DFT results

## NH2/NH-terminated β-Si3N4(0001) (6.0 NH2/nm², 6.0 NH/nm²), etch step (*N)2(*NH)SiBr + H2O(g) → (*N)2(*NH)Si(OH) + HBr(g) (H2O replacing Br), 1.50 nm² cell
RPBE//r²SCAN+rVV10 results
remark: not checked against measurements
pre-reaction adsorption energy (negative = favorable): -0.05 eV
reaction energy from separated reactants to separated products: -0.04 eV
ΔE on going from isolated reactants to isolated products at the preferred site among those tested: -0.36 eV
ΔE (separated reactants → adsorbed products): -0.13 eV

## hydroxylated α-cristobalite SiO2(101) (single silanols, 4.9 OH/nm²), reaction O-GaMe2* + glycol → O-GaMe(OCH2CH2OH)* + CH4 (co-reactant's ligand exchange; following O-H* + GaMe3 → O-GaMe2* + CH4; the grafted Ga is bonded to one O and one OH of the surface), 1.63 nm² cell
HSE06-D3(BJ)//r²SCAN+rVV10 with a ωB97M-V cluster correction results
remark: not checked against measurements; includes a rearrangement of the surface
adsorption energy prior to reaction (negative values indicate binding): -1.20 eV

## otherwise hydrogen-covered silicon (001)-(2×1) surface, reaction GeCl4(g) → GeCl3* + Cl* (dissociative adsorption) at neighbouring atoms of two dimers in one row (bare Si and bare Si), 2.36 nm² cell
rev-vdW-DF2//r²SCAN+rVV10 results
remark: not checked against measurements
adsorption energy prior to reaction, negative for binding: -0.38 eV
E(product) − E(separated reactants): -3.33 eV